We ran HSE06 on a Re atom occupying an Al lattice site (Re_Al) in AlAs (aluminum arsenide) (remark: a charge may not be stable) and found that its highest stable charge is 2 e and its lowest stable charge is -1 e.

We ran PBEsol on rescaled r²SCAN geometries on a free-standing 1.83 nm thick (112) film of Pt2Si (platinum silicide) (space group I4/mmm) (9 atomic layers, 300 K, current along [1-10]) (remark: not checked against measurements) and found that its ballistic conductance per width (Fermi level shifted by -0.2 eV) is 8.14 G₀/nm, its ballistic conductance per width (Fermi level shifted by -0.1 eV) is 8.21 G₀/nm, its ballistic conductance per width (Fermi level shifted by +0.1 eV) is 8.81 G₀/nm and its ballistic conductance per width (Fermi level shifted by +0.2 eV) is 9.48 G₀/nm.

When a W atom occupying a Hf lattice site (W_Hf) in polar orthorhombic HfO2 (space group Pca21) (net spin 2 μB at charge -2 and 1 μB at charge -3) is calculated with HSE06 (remark: one charge is never the lowest (negative U); such barriers missed their lab check, and real ones can be far lower), the classical capture barrier from the configuration-coordinate curves (electron capture at charge -2) is 0.02 eV and the Marcus capture barrier (electron capture at charge -2) is 0.01 eV.

We ran r²SCAN on HSE06 geometries on C on Al's site next to Mg on Al's site in alpha-Al2O3 (space group R-3c) (charge -1, spin 1/2, about C1 symmetry, nucleus: Al with 6 O at 1.76 to 2.08 Å, 2.9 Å from the atom with the most spin) (remark: the isotropic part lacks core polarization) and found that its isotropic ²⁷Al hyperfine coupling a is 15.0 MHz and its axial ²⁷Al hyperfine coupling b (A∥ = a + 2b) is 1.56 MHz.

We ran r²SCAN on an H atom (of a hydroxyl; nearest O at 1.007 and 1.63 Å; its O has Zn at 2.02 Å (which has 5 O), In at 2.17 Å (5 O), In at 2.54 Å (6 O)) at interstitial H (charge -1; as a hydroxyl; nearest metals Zn at 2.3 Å, In at 2.6 Å, Ga at 2.8 Å, In at 2.9 Å and Zn at 3.0 Å) in amorphous In-Ga-Zn oxide (In:Ga:Zn = 5:1:3) (remark: such values missed their lab check, which had only other elements; a learned potential made the glass; it may ionize in a larger cell; metals trap two of the electrons, and in HSE06 such forms are almost never as stable as charge +1) and found that its quadrupole coupling C_Q of ²H is 0.179 MHz and its field-gradient asymmetry η is 0.05.

When a Pt atom occupying a Mg lattice site (Pt_Mg) in MgAl2O4 spinel (space group Fd-3m) is calculated with G0W0@r²SCAN + r²SCAN relaxation energies (remark: spin-orbit coupling matters here, and is left out; less sure for a partly filled d or f shell; the host's gap may be too narrow; not converged with the cell's size; not checked against measurements), the transition level above valence band (-1/-2) is 5.61 eV.

We ran r²SCAN+rVV10 on a C atom (bonded to O and Co; one of 2 alike) of intact adsorbed dicobalt hexacarbonyl tert-butylacetylene on bare Cu(111) slab (coverage 0.67 per nm²) (remark: partly dissociated, with a bond stretched by over 18%) and found that its bond length C-O is 1.14 Å, its bond length C-Co is 1.75 Å and its height above the adsorbate-free surface's top heavy atom is 3.5 Å.

We ran r²SCAN on r²SCAN+rVV10 geometries on a free-standing (0001) film of 7 cation layers cut from wurtzite (P63mc) ZnO (2×2 cell, with 2 × (OH⁻ added on the positive face and H⁺ added on the negative face), doped with 1 Ga for Zn and 1 N for O per 36 Å² cell, dopants in the middle layers) (remark: not checked against measurements; sensitive to the arrangement of H; its sign can depend on which middle layer the dopants took) and found that its change on doping in the vacuum-level step (polarization's positive face minus polarization's negative face) is -0.23 eV.

When a Sc atom occupying an Y lattice site (Sc_Y) in bixbyite Y2O3 (on the Y site with 6 O neighbours at a mean 2.28 Å, net spin 0 μB at charge 0 and 1 μB at charge -1) is calculated with r²SCAN (remark: the host also self-traps holes; such values missed their lab check), the emission width at 0 K (hole capture at charge -1) is 0.55 eV.

We ran ωB97M-V/SMD//B3LYP-D4 on aqueous-phase scission of the zirconium–oxygen bond in Zr(OH)F2-OZr(OH)3 (a molecular model for ZrO2) by HCl (3 further explicit waters, etchant at 1 mol/L, its parts already together, a path on which the metal first binds the new group) (remark: this method missed its lab check; the metal has fewer neighbors than in many solids, so may react far more easily than its film; the metal may hold too few waters; ωB97M-V's barriers on metals are below measured ones; forms with a further bridge, which can be much lower, were left out) and found that its gas-phase electronic part of the Gibbs energy barrier at 25 °C is 63.8 kJ/mol, its continuum solvation part of the Gibbs energy barrier at 25 °C is -4.7 kJ/mol, its zero-point part of the Gibbs energy barrier at 25 °C is -5.5 kJ/mol, its thermal enthalpy part of the Gibbs energy barrier at 25 °C is 0.5 kJ/mol and its entropic (-TΔS) part of the Gibbs energy barrier at 25 °C is -1.8 kJ/mol.

When W on Al's site in AlSb (space group F-43m) (charge +1, 2 unpaired electrons, no free-carrier scattering, 1e20 defects/cm³) is calculated with PBEsol (partly with r²SCAN force constants) + T-matrix and Boltzmann transport (remark: the same calculation in r2SCAN missed its lab check on dopants that give free carriers; the defect's scattering is probably a little low; leaves out scattering by the defect's spin or reorientation), the mean phonon-defect scattering rate from the force-constant change alone (0.5 THz) is 0.071 ns⁻¹, the mean phonon-defect scattering rate from the force-constant change alone (1 THz) is 1.6 ns⁻¹, the mean phonon-defect scattering rate from the force-constant change alone (1.5 THz) is 21 ns⁻¹, the mean phonon-defect scattering rate from the force-constant change alone (2 THz) is 32 ns⁻¹ and the mean phonon-defect scattering rate from the force-constant change alone (3 THz) is 15 ns⁻¹.

We ran harmonic transition-state theory on r²SCAN+rVV10//rev-vdW-DF2 on the dissociation of adsorbed SiHF3 into adsorbed SiHF2 and F on the Co/Si-terminated CoSi2(110) surface (remark: the same calculation in rev-vdW-DF2 missed its lab check on barriers; it probably has a faster way to split) and found that its log10 of the forward rate constant in s⁻¹ (200 °C) is 2.2, its log10 of the forward rate constant in s⁻¹ (300 °C) is 3.8, its log10 of the forward rate constant in s⁻¹ (400 °C) is 4.9, its log10 of the backward rate constant in s⁻¹ (300 °C, per site at unit coverages) is -0.3 and its log10 of the reaction probability per collision from the gas (300 °C) is -9.1.